crystal  method  remark  log10 of an upper bound on the high-pressure rate constant in s⁻¹ at 200 °C  log10 of an upper bound on the high-pressure rate constant in s⁻¹ at 300 °C  log10 of an upper bound on the high-pressure rate constant in s⁻¹ at 400 °C
gas-phase reaction In(CF3)3 → In(CF3)2 + CF3  a collision-limit estimate on ωB97M(2)//PBE0-D3(BJ)  not checked against measurements  -7.3  -2.7  0.6